Computed values

formula & symmetry & case & theory & remark & highest zone-center phonon frequency [cm-1] \\
\hline
ScBiO4 & C2/c & on the lattice of YBiO4 & DFT (PBEsol) & without LO-TO splitting & 561 \\
TaNb$_{3}$As$_{2}$P$_{2}$ & Cm & - & DFT (r2SCAN) & without LO-TO splitting & 384 \\
GaAl$_{3}$As$_{2}$BiSb & Cm & - & PET-OMat-S (machine-learned potential) & without LO-TO splitting & 339 \\
Li$_{3}$Lu$_{2}$ScPt$_{3}$Si$_{3}$ & Imm2 & - & DFT (PBEsol) & without LO-TO splitting & 410 \\